DFT results

Within OFR2, neutral iridium on the lanthanum site in tetragonal LaIrAl6 [P4/mmm] (32 atoms per supercell, pure elements as reference) (remark: doubtful: it includes the strain energy of another functional's geometry) is found to have an E_f of 4.68 eV.
Neutral silicon on the germanium site (site 2 of 2) in hexagonal Ge3SiC4 [P-6m2] (32 atoms per supercell, pure elements as reference) was studied in r2SCAN+D3(BJ), where its E_f equals -1.21 eV.
A neutral titanium vacancy (12-fold site) in tetragonal Ti5Te4 [I4/m] (27-atom cell, Ti-rich growth conditions) was studied in PET-MAD-S 1.6 (machine-learned potential), where its E_f equals 1.58 eV.
Within SevenNet-0 (machine-learned potential), a neutral aluminum vacancy in rhombohedral Zn3Ga3Al [R-3] (28 atoms per supercell, pure elements as reference) is found to have an E_f of 0.10 eV.
Neutral gallium on the indium site (site 6 of 7) in triclinic In7GaSe6S2 [P1] (32 atoms per supercell, pure elements as reference) was studied in DFT (LDA) (remark: doubtful: it includes the strain energy of another functional's geometry), where its E_f equals 0.08 eV.
Within DFT-PBEsol, a neutral Te vacancy (site 3 of 3) in W2Mo2S5Te3 [P3m1] (48-atom cell, from the pure elements) (remark: doubtful: it includes the strain energy of another functional's geometry) is found to have an E_f of 1.77 eV.
Within OFR2, a neutral oxygen vacancy (site 3 of 3) in orthorhombic BaCaHf2O6 [Imm2] (30 atoms per supercell, pure elements as reference) (remark: doubtful: it includes the strain energy of another functional's geometry) is found to have an E_f of 6.78 eV.
Within HSE06+D3(BJ), a neutral fluorine vacancy (site 1 of 3) in monoclinic MgB2F8 [C2/m] (33 atoms per supercell, pure elements as reference) (remark: doubtful: it includes the strain energy of another functional's geometry) is found to have an E_f of 6.81 eV.
Within DFT (LDA), a neutral selenium vacancy (next to 3 Ti) in trigonal TiMo3Se2Te6 [P3m1] (36 atoms per supercell, pure elements as reference) (remark: doubtful: it includes the strain energy of another functional's geometry) is found to have an E_f of 1.21 eV.
Within DFT-PBEsol, a neutral nitrogen vacancy (next to 3 Ti and 3 Zr) in monoclinic Zr2TiRuN4 [P21/m] (32 atoms per supercell, pure elements as reference) is found to have an E_f of 3.43 eV.
Within DFT-r2SCAN, the neutral krypton interstitial in trigonal SrMnTeO6 [P312] (27 atoms per supercell, pure elements as reference) is found to have an E_f of 4.70 eV.
Within TPSS, a neutral protactinium vacancy in tetragonal protactinium diphosphide [P4/nmm] (24-atom cell, P-rich growth conditions) (remark: doubtful: it includes the strain energy of another functional's geometry) is found to have an E_f of 2.12 eV.